Computed values

LuAuSi (space group No. 186)
functional: GGA-PBEsol
remark: doubtful
electron-phonon resistivity at 300 K: 73.9 μΩ cm

Hf2SnN (space group R3m)
functional: GGA-PBEsol
electron-phonon resistivity at 300 K: 15.4 μΩ cm

Zr₃WSi₂ (space group No. 42)
functional: GGA-PBEsol
electron-phonon resistivity at 300 K: 35.0 μΩ cm

HfAgZn₂ (space group No. 216)
functional: r²SCAN
electron-phonon resistivity at 300 K: 21.1 μΩ cm

ThCr2Si2-type SrCo₂Si₂
functional: GGA-PBEsol
electron-phonon resistivity at 300 K: 17.9 μΩ cm

CaMg3La2 (space group P4/mmm)
functional: GGA-PBEsol
electron-phonon resistivity at 300 K: 63.2 μΩ cm

ZrHfRu₂ (space group No. 225), in the unit cell of ZrNbRu₂
functional: GGA-PBEsol
electron-phonon resistivity at 300 K: 6.0 μΩ cm

NiInCu₂ (space group No. 119)
functional: r²SCAN
electron-phonon resistivity at 300 K: 6.2 μΩ cm